Computed values

r²SCAN run on Na3SnGe2P3 (Cm), (001) facet finished: γ_surf = 0.5 J/m2
r²SCAN run on Li3Sn7Te10 (P4/mmm), (001) facet finished: γ_surf = 0.2 J/m2
r2SCAN+rVV10 run on HfTi3O8 (Cm), (110) surface finished: γ_surf = 1.0 J/m2
r2SCAN+rVV10 run on CuAsS2 (Pnma), (015) facet finished: γ_surf = 0.4 J/m2
r²SCAN run on Hf2BN (R-3m), (0001) facet finished: γ_surf = 2.7 J/m2
r2SCAN+rVV10 run on Pr2RuI2 (P-3m1), (0001) surface finished: γ_surf = 0.1 J/m2
r2SCAN+rVV10 run on Hg2HfSe2 (P-3m1), (0001) facet finished: γ_surf = 0.2 J/m2
r²SCAN run on KGaS2 (I-42d), (211) surface finished: γ_surf = 0.5 J/m2
r2SCAN+rVV10 run on CsThCuPo3 (P21/m), (100) facet finished: γ_surf = 0.3 J/m2
r2SCAN+rVV10 run on MgAl2GeSb4 (I-42m), (103) facet finished: γ_surf = 0.7 J/m2
r²SCAN run on Th7Zr3O20 (P-1), (01-1) surface finished: γ_surf = 1.0 J/m2
r²SCAN run on Ba2Ru2Cu4As5 (I4/mmm), (105) facet finished: γ_surf = 0.8 J/m2
r2SCAN+rVV10 run on Pb2(BF4)F3 (P-1), (100) surface finished: γ_surf = 0.3 J/m2
r²SCAN run on SrAl2C2 (I4/mmm), (103) facet finished: γ_surf = 1.2 J/m2
r²SCAN run on BaAuGe (P63/mmc), (10-12) facet finished: γ_surf = 0.6 J/m2
GGA-PBEsol run on Y5Ge3C (P63/mcm), (11-22) surface finished: γ_surf = 1.2 J/m2
r²SCAN run on Zn4In (Cmcm), (110) facet finished: γ_surf = 0.6 J/m2
r²SCAN run on Cr2NbO6 (P42/mnm), (100) surface finished: γ_surf = 1.2 J/m2
r²SCAN run on W3Ni2N (P4132), (321) facet, spin polarization neglected finished: γ_surf = 3.1 J/m2
r²SCAN run on Cs3Bi2Cu3O6 (R-3m), (0001) facet finished: γ_surf = 0.2 J/m2
r²SCAN run on CsBa3Mg7Al9N16 (P1), (130) facet (remark: may be polar) finished: γ_surf = 1.2 J/m2
r²SCAN run on RbY4Ge5 (Cmcm), (010) facet finished: γ_surf = 0.1 J/m2
GGA-PBEsol run on AcSi2 (P6/mmm), (11-20) facet finished: γ_surf = 0.8 J/m2
GGA-PBEsol run on Y10Ga2TeS7 (Pm), (10-3) facet finished: γ_surf = 0.7 J/m2
r²SCAN run on Sc2WB3 (Cmcm), (100) surface finished: γ_surf = 2.3 J/m2
r²SCAN run on BaLaNd3Au4 (Pmmn), (001) facet finished: γ_surf = 0.2 J/m2
r²SCAN run on Ba3AgCdS3F3 (Pmmn), (116) surface finished: γ_surf = 0.6 J/m2
r²SCAN run on Hf2IrN2 (I4/mmm), (110) surface finished: γ_surf = 1.7 J/m2
r²SCAN run on BaLa2O4 (P21/m), (20-3) facet finished: γ_surf = 0.5 J/m2
r²SCAN run on Al2Hf5N3 (R-3m), (01-12) surface finished: γ_surf = 1.8 J/m2
r²SCAN run on Ba3InRu2O9 (P63/mmc), (10-10) surface finished: γ_surf = 0.9 J/m2
r²SCAN run on ZnAlMoO4 (R3m), (10-14) facet finished: γ_surf = 1.4 J/m2